Calculated properties

Compound, Case, Method, Remark, Rising-edge energy at 0.25 Mb in the O K-edge absorption spectrum [eV], O K-edge absorption centroid position in the 528–548 eV window [eV], "X-ray absorption peak energy Ep (O K edge, 1st of 4 peaks) [eV]", O K-edge NEXAFS peak energy (2nd peak out of 4) [eV], Energy of the 3rd of 4 peaks in the O K-edge XAS spectrum [eV], Energy position of peak 4 of 4 in the O K-edge X-ray absorption near-edge structure [eV]
non-crystalline In–Ga–Zn oxide with [In]:[Ga]:[Zn] = 3:2:1, "O atom (neighbours Ga at 1.83 Å (which has 4 O), In at 2.07 Å (5 O), In at 2.17 Å (6 O)), defect-free, melt-quenched sample 1, broadened by 1 eV, energy scale aligned to the experimental peak of ZnO", r²SCAN with a full core hole, such values missed their lab check; a learned potential made the glass, 531.85, 538.46, 534.5, 537.8, 542.2, 546.8